Calculated properties

When N diffusion along the Σ5 (210)[001] symmetric tilt grain boundary in fcc Ag is calculated with r²SCAN (remark: this method missed its lab check), the segregation energy relative to the most stable site in bulk Ag (negative = favourable) is -0.42 eV.